First-principles data

HSE06 hybrid DFT run on Li2ZnGeS4 in I-42m (remark: doubtful) finished: hole effective mass (harmonic mean over directions) = 0.684 m₀
r2SCAN+D4 run on Rb4SeTe in R-3m finished: average volume per atom = 47.2 Å³ per atom
optB88-vdW run on CuCo5 in P-62m finished: average volume per atom = 10.9 Å³ per atom
r2SCAN meta-GGA run on Cu4AlGaS6 in Cm, +1.2% biaxial strain in the (001) plane finished: lattice parameter along the a axis = 6.544 Å, lattice parameter b = 11.30 Å, c lattice constant = 6.427 Å, ρ_calc = 4.081 g/cm³, mean NN distance = 2.266 Å, min. Al–1NN distance = 2.261 Å
SCAN run on MgLaSn in I4/mmm (remark: doubtful: it includes the strain energy of another functional's geometry) finished: E_form = -0.71 eV atom⁻¹
mTASK run on Li2S in Pnma, -1% biaxial strain in the (100) plane finished: calculated band gap E_g = 6.26 eV
PET-OMat-S (machine-learned potential) run on TaAgGe2 in P4/nmm finished: E_form = -0.02 eV atom⁻¹
HSE06 hybrid DFT run on Sr2Ni2OSe2F2 in I4/mmm, pressurized to 12 GPa finished: average volume per atom = 14.1 Å³ per atom
MACE-MPA-0 (machine-learned potential) run on La2NiPdMn2Ge4 in C222 finished: average volume per atom = 19.1 Å³ per atom
HSE06 hybrid DFT run on CsRbH2I4 in I422 finished: electron effective mass = 0.32 m₀
r2SCAN meta-GGA run on In5As4Sb in I-4m2, uniaxial [001] strain of +2.4%, laterally clamped finished: mean NN distance = 2.694 Å, min. Sb–1NN distance = 2.813 Å, d_max from Sb to its first coordination shell = 2.813 Å
DFT (PBEsol) run on NbTiSi in I4/mmm (remark: without LO-TO splitting) finished: highest-frequency Γ mode without LO–TO splitting = 401 cm^-1